{"compound": "ScAl7N8", "space_group": "Cm", "system": "substitutional boron impurity at the aluminum site, ordered-alloy cell, site 4b, N coordination number 4, mean interatomic distance to these N atoms 1.89 Å", "method": "DFT-r2SCAN", "remark": "this charge state isn't settled", "Bader charge of the B atom (defect charge +2) [e]": 2.20, "Bader charge of the B atom (defect charge +1) [e]": 2.26}
{"compound": "beta-silicon nitride", "space_group": "P6_3/m", "system": "substitutional carbon impurity at the silicon site adjacent to a substitutional oxygen impurity at the nitrogen site, charge -2, spin 1/2, on the N site with 3 Si at a mean 1.74 Å, about C1 symmetry, nucleus: Si with 4 N at 1.72 to 1.74 Å, 2.51 Å from the atom with the most spin", "method": "r2SCAN on HSE06 geometries", "remark": "the isotropic part lacks core polarization", "isotropic ²⁹Si hyperfine coupling a [MHz]": -10.5, "axial ²⁹Si hyperfine coupling b (A∥ = a + 2b) [MHz]": -0.99}
{"compound": "the gas-phase dissociative ionization e⁻ + SnH2(NH2)2 → SnH2(NH2) + NH2⁺ + 2 e⁻", "method": "CCSD(T)//ωB97X-D3(BJ)", "remark": "not checked against measurements", "thermochemical threshold energy at 0 K [eV]": 14.31}
{"compound": "antipolar orthorhombic Pbca ZrO2 with cation fractions of 6.25% yttrium and 6.25% tantalum", "system": "epitaxially strained to the (001) plane of the polar phase at -2% biaxial strain, in its own lowest-energy orientation, single Zr28Y2Ta2O64 SQS", "method": "r2SCAN+rVV10", "effective coordination number of O": 3.4, "mean bond length of O [Å]": 2.143}
{"compound": "Al3Sc", "space_group": "Pm-3m", "system": "free-standing 1.02 nm thick (100) film, 5 atomic layers, both faces Al-terminated, with 6 H atoms/nm² adsorbed in an ordered layer on the top face", "method": "DFT-r2SCAN", "height of H above the film's highest atom [Å]": 1.11, "shortest distance from adsorbed H to Al [Å]": 1.80}
{"compound": "bare Si(111)-(2×2) with adatoms and rest atoms, with adsorbed H2S", "system": "non-dissociative adsorption, θ = 0.65 nm⁻²", "method": "RPA@PBEsol//r2SCAN+rVV10", "remark": "this method missed its lab check; at best metastable, as a reacted form is lower in r2SCAN+rVV10", "adsorption energy (negative if bound) [eV]": -0.24}
{"compound": "monoclinic hafnium oxide", "space_group": "P2_1/c", "system": "substitutional magnesium impurity at the hafnium site adjacent to an oxygen vacancy, charge +1, spin 1/2, on the O site with 3 Hf at a mean 2.08 Å, about C1 symmetry, nucleus: Hf with 7 O at 2.08 to 2.29 Å, 3.88 Å from the atom with the most spin", "method": "DFT-HSE06", "remark": "this charge is never the stable one; the isotropic part lacks core polarization", "principal ¹⁷⁷Hf hyperfine value (smallest in size) [MHz]": -2.06, "principal ¹⁷⁷Hf hyperfine value (middle in size) [MHz]": -2.15, "principal ¹⁷⁷Hf hyperfine value (largest in size) [MHz]": -2.27}
{"compound": "unpassivated Ru(0001) surface", "system": "reaction W(CO)5* → W(CO)4* + CO* (further dissociation; following W(CO)6 → W(CO)5* + CO*; the grafted W is bonded to four Ru of the surface), 1.01 nm² surface cell", "method": "RPBE//r2SCAN+rVV10", "remark": "not checked against measurements; the saddle may be that of another motion", "activation barrier (from an intermediate) [eV]": 0.10, "reverse barrier [eV]": 0.10, "overall barrier (largest rise from any state to a later one) [eV]": 0.16}
{"compound": "the reaction TiF* + H* → Ti* + HF* on Si-terminated C54-TiSi2(111)", "method": "rev-vdW-DF2", "remark": "the saddle is only one stage's, and another may be higher; DFT didn't follow the whole path; the saddle is mainly another motion than the bond's breaking", "Ti-F distance in the transition state (breaking bond) [Å]": 4.71, "F-H distance in the transition state (forming bond) [Å]": 0.94, "magnitude of the transition state's imaginary frequency (rigid slab) [cm-1]": 172, "net Bader charge on the adsorbate in the transition state [e]": 0.91, "zero-point correction to the forward barrier [eV]": 0.03}
{"compound": "Sn substituting for Al at the Σ3 (112)[1-10] symmetric tilt grain boundary in CsCl-type RuAl", "system": "areal solute density 1.15 atoms/nm²", "method": "DFT-r2SCAN", "shortest Sn-Ru distance [Å]": 2.63, "shortest Sn-Al distance [Å]": 3.04, "Bader charge of the Sn solute [e]": 0.58, "expansion normal to the boundary, relative to the clean one [Å]": 0.05}
{"compound": "random fcc Ir0.5Rh0.5 solid solution", "method": "DFT-r2SCAN", "lattice constant a [Å]": 3.823, "mean Ir-Ir bond length [Å]": 2.701, "mean Ir-Rh bond length [Å]": 2.703, "mean Rh-Rh bond length [Å]": 2.707}
{"compound": "clean (110) surface of NiAl", "system": "adsorbed atomic Cl, coverage 1.08 × 10¹⁴ cm⁻²", "method": "r2SCAN on r2SCAN+rVV10 geometries", "work function with the adsorbate [eV]": 4.79}
{"compound": "bare m-ZrO2(-111) surface", "system": "etch step Cl2(g) → Cl (on 1 O and 1 Zr) + Cl (on 2 Zr) (Cl2 breaking its Cl-Cl bond), 1.33 nm² surface cell", "method": "HSE06-D3(BJ)//r2SCAN+rVV10", "remark": "not checked against measurements", "adsorption energy before reaction (negative if bound) [eV]": -0.68, "reaction energy (from the separated reactants to the product) [eV]": -1.47}
{"compound": "the aqueous cleavage of the Si-N bond of SiF2-NH in the ring SiF2NH(SiH2NH)2 (a cluster model of silicon nitride) by HF with H3O⁺", "system": "3 further explicit waters, etchant at 1 mol/L, its parts already together, associative path", "method": "ωB97M-V/SMD//B3LYP-D4", "remark": "this method missed its lab check", "electronic energy of the product complex relative to the separated reactants [kJ/mol]": -174.4}
{"compound": "alpha-quartz SiO2", "space_group": "P3221", "system": "Sc on Si's site, charge 0, spin 1/2, about C1 symmetry, nucleus: Sc with 4 O at 1.89 to 2.11 Å, part of the defect, 2.11 Å from the atom with the most spin", "method": "PBEsol on HSE06 geometries", "remark": "transition-metal guests' couplings missed their lab check; HSE06, which gave the structure, may spread the hole too far", "isotropic ⁴⁵Sc hyperfine coupling a [MHz]": -18.9, "axial ⁴⁵Sc hyperfine coupling b (A∥ = a + 2b) [MHz]": 0.01}
{"compound": "HBr-treated ZnO(10-10) (wurtzite, bare before treatment, 6.0 molecules adsorbed per nm²)", "system": "1.34 nm² surface cell", "method": "r2SCAN+rVV10", "remark": "a rebuilt layer, which a real surface needn't reach", "mean Bader charge before the modification (surface O bonded to 1 H of the added atoms) [e]": -1.25, "mean Bader charge after the modification (surface O bonded to 1 H of the added atoms) [e]": -1.27, "mean length of the intact back bonds to Zn before the modification (surface O bonded to 1 H of the added atoms) [Å]": 1.897, "mean length of the intact back bonds to Zn after the modification (surface O bonded to 1 H of the added atoms) [Å]": 2.014}
{"compound": "first intermediate in the aqueous cleavage of the Si-N bond of Si(NH2)3-NHSiH3 (a cluster model of silicon nitride) by H3PO4 with H3O⁺", "system": "3 further explicit waters, etchant at 1 mol/L, its parts already together, associative path; at this point: adduct", "method": "ωB97M-V/SMD//B3LYP-D4", "Si-N Wiberg bond order (bond to the leaving group)": 0.81, "intrinsic atomic orbital charge on the central Si [e]": 1.74, "intrinsic atomic orbital charge on the leaving N [e]": -1.18, "Si-O Wiberg bond order (new bond)": 0.60}
{"compound": "V_O containing one H in amorphous In_3Ga_1Zn_1O_x", "system": "averaged over sites", "method": "r2SCAN + transition-state theory", "remark": "a learned potential made the glass; not checked against measurements; in r2SCAN it would probably ionise first at some sites", "log10 of the lowest-barrier hop's rate per second (charge +1, from H on metal to a hydroxyl, at 100 °C)": 0.1, "log10 of the lowest-barrier hop's rate per second (charge +1, from H on metal to a hydroxyl, at 250 °C)": 3.9, "log10 of the lowest-barrier hop's rate per second (charge +1, from H on metal to a hydroxyl, at 400 °C)": 6.0}
{"compound": "a-GaZnO (Ga:Zn = 1:2)", "system": "O atom (bonded to 1 Ga and 3 Zn; 2.89 Å from the defect) at an O vacancy (charge 0; the missing O was bonded to 2 Ga and 1 Zn; nearest metals Ga at 1.5 Å, Ga at 1.6 Å, Zn at 2.0 Å, Zn at 2.7 Å and Zn at 3.6 Å)", "method": "DFT-r2SCAN", "remark": "such values missed their lab check; a learned potential made the glass", "quadrupole coupling C_Q of ¹⁷O [MHz]": 1.87, "field-gradient asymmetry η": 0.67}
{"compound": "perovskite SrZrO3", "system": "(001) film at -2% biaxial strain, space group P21/m", "method": "r2SCAN+rVV10", "remark": "not checked against measurements", "share of O in the valence band edge": 0.95, "share of Zr in the conduction band edge": 0.84, "share of Sr in the conduction band edge": 0.09, "share of O in the conduction band edge": 0.07}
{"compound": "Ti2AlN", "space_group": "P6_3/mmc", "system": "aluminum vacancy hopping, matrix self-diffusion", "method": "RPBE on r2SCAN geometries", "remark": "not checked against measurements; activation energies built on it missed their lab check", "migration barrier (within the (001) plane) [eV]": 0.70}
{"compound": "HCOOH* + O* → HCOO* + OH* step on the (111) surface of Mo", "method": "rev-vdW-DF2", "remark": "not checked against measurements", "reaction energy (each species adsorbed separately) [eV]": -0.44}
{"compound": "L12 NbZn3", "space_group": "Pm-3m", "system": "orientation-averaged, single crystal, diffuse surface scattering (p = 0)", "method": "PBEsol + a Boltzmann size-effect model", "remark": "not checked against measurements; its bulk resistivity comes from a calculation that missed its lab check", "thin-film resistivity at 295 K (5 nm thick) [μΩ cm]": 24.1, "thin-film resistivity at 295 K (10 nm thick) [μΩ cm]": 17.6, "thin-film resistivity at 295 K (20 nm thick) [μΩ cm]": 14.1, "thin-film resistivity at 295 K (50 nm thick) [μΩ cm]": 11.9}
{"compound": "wurtzite CoO(0001) with 5.7 bridging OH per nm² (a model of cobalt's native oxide)", "system": "reaction [C2H3O2]* + Hf(NMe2)4 → NMe2* + [C2H3O2]Hf(NMe2)3* (Hf(NMe2)4 = tetrakis(dimethylamido)hafnium) at a full inhibitor layer of acetic acid (bound by AcOH + OH* → C2H3O2* + H2O; 5.7 per nm²), 1.40 nm² cell", "method": "HSE06-D3(BJ)//r2SCAN+rVV10", "remark": "not checked against measurements; an unconfirmed saddle", "transition-state energy (relative to the separated reactants) [eV]": 1.21, "activation barrier (from the adsorbed state) [eV]": 1.74}
{"compound": "amorphous Ga-Zn oxide (Ga:Zn = 1:5)", "system": "Zn atom (bonded to 4 O; 2.67 Å from the defect) at interstitial H (charge +1; as a hydroxyl; nearest metals Zn at 2.3 Å, Zn at 2.4 Å, Zn at 2.5 Å, Zn at 2.7 Å and Zn at 2.7 Å)", "method": "HSE06 on r2SCAN geometries", "remark": "such values missed their lab check; a learned potential made the glass; includes a lasting rearrangement of the glass; the sign means little, as η is near 1", "quadrupole coupling C_Q of ⁶⁷Zn [MHz]": -17.6}
{"compound": "glassy Ga2O3", "system": "Ga atom (bonded to 4 O; 3.37 Å from the defect) at an O vacancy holding one H (charge +1; as H on metal; the missing O was bonded to 3 Ga; nearest metals Ga at 1.8 Å, Ga at 2.0 Å, Ga at 2.9 Å, Ga at 3.0 Å and Ga at 3.4 Å)", "method": "HSE06 on r2SCAN geometries", "remark": "such values missed their lab check; a learned potential made the glass", "quadrupole coupling C_Q of ⁷¹Ga [MHz]": -17.4}
{"compound": "a-InGaO (In:Ga = 3:1)", "system": "O atom (bonded to 4 In at 2.12 to 2.22 Å), quenched sample no. 3, free of defects", "method": "HSE06 on r2SCAN geometries", "remark": "such values missed their lab check; a learned potential made the glass; the sign means little, as η is near 1", "quadrupole coupling C_Q of ¹⁷O [MHz]": 2.56}
{"compound": "bare TiN(100)", "system": "C6H6 adsorbed, 1.16 nm² cell", "method": "rev-vdW-DF2//r2SCAN+rVV10", "remark": "not checked against measurements", "molecular adsorption energy (negative if bound) [eV]": -0.64}
{"compound": "Cu on the Co site at the Σ11 (113)[1-10] symmetric tilt grain boundary in fluorite CoSi2", "system": "solute on the most highly compressed Co site, 0.94 nm² of boundary per solute atom", "method": "DFT-r2SCAN", "remark": "not checked against measurements", "segregation energy from a substitutional site in bulk CoSi2 (negative if bound) [eV]": 0.66}
{"compound": "non-crystalline Al2O3 with 7.2 surface OH groups per square nanometer", "system": "reaction OH* + CF3C2H4SH → C3H4F3S* + H2O, 1.11 nm² supercell", "method": "r2SCAN+rVV10", "remark": "one patch of a glass that a learned potential made; the slab has a lower form", "Bader charge of the reacting Al atom at the transition state [e]": 2.58, "Bader charge of the reacting O atom at the transition state [e]": -1.32, "Bader charge of the reacting S atom at the transition state [e]": -0.68, "Bader charge of the reacting H atom at the transition state [e]": 0.60}
{"compound": "unsupported (001) nanosheet comprising 6 cationic layers of m-HfO2 (P21/c)", "system": "2×1 cell, bare, doped with 2 Gd for Hf and 1 O vacancy per 53 Å² cell, dopants in the second cation layer", "method": "LDA on r2SCAN+rVV10 geometries", "remark": "not checked against measurements; includes a move of the O vacancy to the surface", "solution energy (taking up bixbyite Gd2O3 and giving off monoclinic HfO2) [eV per Gd]": 0.217, "change on doping in the vacuum-level step (face near the dopants minus far face) [eV]": -1.03}
{"compound": "transition state for the oxidative addition reaction MoCl4 + H2O → MoH(OH)Cl4 in the gas phase", "system": "on the singlet potential energy surface", "method": "ωB97X-D3(BJ)", "magnitude of the imaginary frequency [cm-1]": 1147, "total Hirshfeld charge on the first reactant's atoms [e]": 0.06}